DFT results

Compound & System & Theory & Remark & Result \\
\hline
the reaction SiBrI2* → SiI2* + Br* on Mo/Si-terminated tetragonal MoSi2(110) & - & rev-vdW-DF2 & this method missed its lab check & reaction barrier measured from the adsorbed reactant 0.31 eV \\
Ru(PF$_3$)$_5$* → Ru(PF$_3$)$_4$* + PF$_3$* on NH/Ru(0001) (NH precoverage = 5.7 nm⁻²) & 1.59 nm² cell & r2SCAN+rVV10//rev-vdW-DF2 & the same calculation in rev-vdW-DF2 missed its lab check on clean surfaces' barriers; only an estimate, as no saddle converged & reaction barrier measured from the adsorbed reactant 1.26 eV; transition-state energy referenced to the vapour-phase reactant 0.45 eV \\
loss of one H atom from adsorbed (CH$_3$)$_3$CNH$_2$ to the Mo(110) surface, leaving CH$_3$C(CH$_2$)(CH$_3$)NH$_2$* and H*, at a NH precoverage of 10.7 per nm² & 1.12 nm² cell & optB88-vdW//rev-vdW-DF2 & the same calculation in rev-vdW-DF2 missed its lab check on clean surfaces' barriers & reaction barrier measured from the adsorbed reactant 1.31 eV; transition-state energy referenced to the vapour-phase reactant 0.55 eV; TS energy shift, covered minus clean surface, gas-referenced 1.24 eV \\
reaction Ni(cyclo[C(CHCH3)CHCHCHCH])* → Ni* + cyclo[C(CHCH3)CHCHCHCH]* on Ni-terminated δ-Ni2Si(100) (axes b < a < c) precovered with 15.3 Si per nm² & 1.05 nm² cell & RPBE//rev-vdW-DF2 & the saddle has no imaginary mode on a rigid slab; DFT didn't follow the whole path; the saddle is mainly another motion than the bond's breaking & reaction barrier measured from the adsorbed reactant 0.94 eV; reverse activation barrier from the separately adsorbed products 0.89 eV \\
reaction Ir(EtCp)(cod)* → Ir(cyclo[CCH2CH2CHCHCH2CH2CH])(EtCp)* + H* on Ir(111) precovered with 3.7 CO per nm² & 1.61 nm² cell, cod: 1,5-cyclooctadiene & rev-vdW-DF2 & this method missed its lab check on clean surfaces' barriers & reaction barrier measured from the adsorbed reactant 0.52 eV \\
bond-breaking step that turns adsorbed CH$_3$CH(CH$_3$)NCHCNC(CH$_3$)CH$_3$ into adsorbed CH$_3$CH(CH$_2$)NCHCNC(CH$_3$)CH$_3$ plus hydrogen adatom on Co/Si-terminated CoSi$_2$(110) & - & RPBE//rev-vdW-DF2 & - & reaction barrier measured from the adsorbed reactant 1.06 eV \\
the reaction HCOOH* → HCOO* + H* on Rh(111) precovered with 2.5 Me-amd per nm² & 1.57 nm² cell, Me-amd: N,N'-dimethylacetamidinate & r2SCAN+rVV10//rev-vdW-DF2 & the same calculation in rev-vdW-DF2 missed its lab check on clean surfaces' barriers; the slab's lower magnetic state isn't used & reaction barrier measured from the adsorbed reactant 0.33 eV; reverse activation barrier from the separately adsorbed products 1.17 eV \\
ring opening of adsorbed cyclo[C(CH)CCCHCH] to adsorbed CHC(C)CHCHC on Al-terminated Ni$_2$Al$_3$(10$\bar{1}$1) & - & rev-vdW-DF2 & this method missed its lab check; the saddle has no imaginary mode on a rigid slab; the barrier may be too low, as DFT didn't follow the whole path & reaction barrier measured from the adsorbed reactant 1.26 eV \\
the reaction Al(CH2CHCH2)I2* → Al(CH2CHCH2)I* + I* on Al-terminated NiAl(100) & - & rev-vdW-DF2 & this method missed its lab check & reaction barrier measured from the adsorbed reactant 0.09 eV; transition-state energy referenced to the vapour-phase reactant -3.67 eV \\
elementary step CH$_2$N* → HCN* + H* on the Al/Cu-terminated θ-CuAl$_2$(101) surface & - & optB88-vdW//rev-vdW-DF2 & the same calculation in rev-vdW-DF2 missed its lab check & reaction barrier measured from the adsorbed reactant 1.16 eV \\
RuCl2(CO)2(ads) → RuCl(CO)2(ads) + Cl(ads) on RuAl(110) with mixed Al/Ru termination & - & RPBE//rev-vdW-DF2 & - & reaction barrier measured from the adsorbed reactant 0.16 eV \\
reaction Ni(iPr-amd)2* → Ni(CH3CH(CH3)NC(CH2)NCH(CH3)CH3)(iPr-amd)* + H* on Ni/Si-terminated NiSi(111) precovered with 3.9 Cl per nm² & 1.54 nm² cell, iPr-amd: N,N'-diisopropylacetamidinate & r2SCAN+rVV10//rev-vdW-DF2 & the same calculation in rev-vdW-DF2 missed its lab check on clean surfaces' barriers; the surface itself rearranges; the layer rearranges into a higher form than its reference, and a lower one may exist; an adsorbed state may be short-lived; the saddle has no imaginary mode on a rigid slab; the search may have missed a lower arrangement of the layer & reaction barrier measured from the adsorbed reactant 1.45 eV \\
decomposition of Si$_3$H$_8$* to SiH$_3$SiH$_2$* + SiH$_3$* on C54-structured TiSi$_2$(111) with Si termination and a precoverage of 5.9 I/nm² & 1.36 nm² cell & RPBE//rev-vdW-DF2 & it may split as it lands; the layer has a lower arrangement that the search missed; the layer rearranges into a higher form than its reference, and a lower one may exist; the reactant is unbound in this method, so this means little & reaction barrier measured from the adsorbed reactant 1.97 eV \\
reaction H2* → 2 H* on Al-terminated γ-TiAl(110) precovered with 10.2 CH3 per nm² & 1.37 nm² cell & RPBE//rev-vdW-DF2 & the surface itself rearranges; the layer rearranges into a lower form than its reference; the layer has a lower arrangement that the search missed; counts from the reactant's rearranged layer; may include a further rebuilding of the surface & reaction barrier measured from the adsorbed reactant 1.48 eV; reverse activation barrier from the separately adsorbed products 2.64 eV \\
the reaction HfF2* → HfF* + F* on Si-terminated HfSi(210) (axes b < c < a) & - & r2SCAN+rVV10//rev-vdW-DF2 & the same calculation in rev-vdW-DF2 missed its lab check; the barrier may be too low, as DFT didn't follow the whole path & reaction barrier measured from the adsorbed reactant 1.83 eV \\